Computed values

We ran ωB97M-V without VV10//ωB97X-D3(BJ) on gaseous SbF2Cl (name: chlorodifluoroantimony) (remark: not checked against measurements) and found that its mean static electronic polarizability is 7.73 Å³.
When gaseous InBrI (name: bromoiodoindium) is calculated with ωB97M-V without VV10//ωB97X-D3(BJ) (remark: not checked against measurements), the mean static electronic polarizability is 15.5 Å³.
We ran ωB97M-V without VV10//ωB97X-D3(BJ) on gaseous PH2(NEt2) (name: (diethylamino)phosphine) (remark: not checked against measurements) and found that its mean static electronic polarizability is 12.9 Å³.
When gaseous Al(NEt2)2 (name: bis(diethylamido)aluminium) is calculated with ωB97M-V without VV10//ωB97X-D3(BJ) (remark: not checked against measurements), the mean static electronic polarizability is 23.1 Å³.